First-principles data

Formula	Space group	Case	Functional	Intraband plasma frequency [eV]
Sn3Ba	No. 194	-	r²SCAN, from the optical spectrum	5.23
In8Mg	No. 139	-	r²SCAN, from the optical spectrum	7.91
Ta2LaO6	No. 12	-	r²SCAN, from the optical spectrum	2.38
Al3Pd5	No. 55	-	r²SCAN, from the optical spectrum	3.87
BiSn2Ba2	No. 65	-	r²SCAN+rVV10, from the optical spectrum	3.00
TiCr3Cu2Se8	No. 166	-	r²SCAN, from the optical spectrum	2.04
AuY2Si3	No. 69	-	r²SCAN, from the optical spectrum	2.96
CoTi5Sb2	No. 140	-	r²SCAN, from the optical spectrum	2.18
La3Ca2N4	No. 12	wavelength: 633, thickness: 10	r²SCAN, from the optical spectrum	1.64
SnRhTh	No. 189	wavelength: 633, thickness: 10	r²SCAN, from the optical spectrum	2.15
MgNiIn4	P4/mmm	-	r²SCAN+rVV10, from the optical spectrum	6.46
Ti3W2	P42/mnm	-	r²SCAN+rVV10, from the optical spectrum	1.79
AlSc3	No. 194	-	r²SCAN, from the optical spectrum	2.70
Ga9Ni2Sc3	No. 71	-	r²SCAN, from the optical spectrum	3.77
simple cubic BiBaO3	-	-	r²SCAN, from the optical spectrum	4.06
Mo5V6Ti	No. 65	-	r²SCAN+rVV10, from the optical spectrum	5.58
211 MAX phase AlNb2C	-	-	r²SCAN, from the optical spectrum	4.72
Zn3Nb3N	No. 227	-	r²SCAN, from the optical spectrum	2.19
Fe2Y2Si2B	No. 12	-	r²SCAN, from the optical spectrum	2.26
eta-carbide Ni2W4C	-	-	r²SCAN, from the optical spectrum	3.66
La3Cr2N6	I4/mmm	-	r²SCAN, from the optical spectrum	2.68
YB2C2	No. 127	-	r²SCAN, from the optical spectrum	5.20
Sn5Co2La4	No. 12	-	r²SCAN, from the optical spectrum	1.75
ZrSc4N4	No. 87	-	r²SCAN, from the optical spectrum	3.33